DFT results

HSE06 on r2SCAN geometries predicts that an O atom (neighbours Ga at 1.83 Å (which has 4 O), Ga at 1.85 Å (3 O), Zn at 2.09 Å (5 O); 3.67 Å from the defect) at an O vacancy (charge +1; the missing O was bonded to 1 In and 3 Ga; nearest metals Ga at 2.0 Å, Ga at 2.3 Å, Ga at 2.4 Å, In at 2.5 Å and Ga at 3.7 Å) in amorphous InGaZnO4 (remark: not checked against measurements; a learned potential made the glass; it may ionize in a larger cell; this form is never the stable one in HSE06) has a Fermi contact coupling A_iso of ¹⁷O of -54.2 MHz, a ¹⁷O hyperfine coupling Axx (smallest-magnitude principal value) of -45.4 MHz, an intermediate-magnitude ¹⁷O A-tensor principal component of -46.0 MHz and a largest-magnitude principal component of the oxygen-17 hyperfine interaction of -71.2 MHz.